Computed values

Task: estimate the r2SCAN+D3(BJ)-ATM result for sulvanite copper tantalum sulfide.
Answer: formation energy -0.76 eV per atom

Q: What does r2SCAN give for half-Heusler MgPtSb (space group F-43m)?
A: The mean atomic volume is 20.7 Å³/atom.

Q: What does r2SCAN give for Hf3SiO8 (space group P2/m) (at 10 GPa)?
A: The directionally averaged hole effective mass (harmonic mean) is 1.969 m₀.

Q: What does PBEsol give for ZrSi₃C₄ (space group P3m1) (remark: doubtful: it includes the strain energy of another functional's geometry)?
A: The formation energy is -0.11 eV per atom.